compound, space group, case, method, remark, result
NiSi, Pnma, Mn on Si's site, RPBE + defect scattering theory, not checked against measurements, residual resistivity in the dilute limit (averaged over directions) 9.07 μΩ cm per at.%
rutile TiO2 with 1 Mg for Ti and 1 W for Ti in 8 formula units, -, "lowest arrangement found, stress-free, space group P1, the ideal rutile cell's axes a ≤ b, single domain at 0 K and fixed strain", r2SCAN+rVV10 with PBEsol's Born charges and ε∞, "this method missed its lab check; the cell is polar, so this may be a frozen ferroelectric's response; undoped rutile TiO2 comes out much too soft", mean static permittivity 89.9; static permittivity along a 89.5; static permittivity along b 103; static permittivity along c 77.6
AlHI* dissociation to AlI* + H* on the RhAl(110) surface exposing both Al and Rh, -, -, optB88-vdW//rev-vdW-DF2, this method puts whole depositions too far uphill; a bond is so stretched that an adsorbate may be little more than its pieces, reaction energy (each species adsorbed separately) -0.14 eV
bare wurtzite ZnO(10-10), -, "ordered monolayer of the phosphonic acid C8H19O3P (R-PO(OH)2 → RPO3H* + H*, R = octyl, H* on a surface anion), 3.98 molecules per nm², 2 per cell", optB88-vdW on rev-vdW-DF2 geometries, "not checked against measurements; a proton has passed between the heads, so the equation gives their average form", "reaction energy per molecule (from the uncoated surface and the gas, negative if favourable) -3.87 eV"
a shorted capacitor of tetragonal (P4mm) PbTiO3 (001) between RuO2-ended SrRuO3(001) electrodes, -, "17 cation planes thick, ending in PbO, cubic perovskite SrRuO3 strained to fit the film, abrupt single-domain model, with Ba in place of all the outermost cations at its top interface", r2SCAN+rVV10, "not checked against measurements; carriers spilled into the film in r2SCAN+rVV10, so barriers and fields reflect a pinned band edge, not the interface; sensitive to spin; a band edge is near the Fermi level in r2SCAN+rVV10, so carriers may spill into the film; such voltages were far off in lab checks, mostly with the wrong sign", "built-in voltage (top electron barrier minus bottom, at zero displacement field) -0.10 V"
amorphous phase of In-Ga-Zn-O with 3:1:1 cation stoichiometry, -, "O atom (bonded to 1 In, 1 Ga and 1 Zn at 1.80 to 2.17 Å), defect-free, quenched sample 4", r2SCAN with semicore states, such values missed their lab check; a learned potential made the glass, quadrupole coupling C_Q of ¹⁷O 4.78 MHz
"aqueous cleavage of the Si-N bond of SiH-NH at a corner of the cage Si4(NH)6, whose other corners bear H (a cluster model of silicon nitride) by water", -, "3 further explicit waters, in pure water, associative path", LC-ωPBE-D3(BJ)/SMD//B3LYP-D4, this method missed its lab check; the change with temperature is unreliable; ωB97M-V's Si-N barriers are far below those from measured etch rates, "log10 of the Eyring rate per bond in s⁻¹ (80 °C, in pure water) 0.2; log10 of the Eyring rate per bond in s⁻¹ (160 °C, in pure water) 1.1"
corundum (Al2O3), -, "germanium-nitrogen pair (Ge_Al–N_O), charge 0, atom: Al with 1 N at 1.85 Å and 5 O at 1.87 to 2.00 Å, 1.9 Å from the defect", PBEsol ΔSCF on r2SCAN geometries, "such values missed their lab check, which had only other elements", core-level Al 2p binding-energy shift (relative to the perfect crystal) -0.56 eV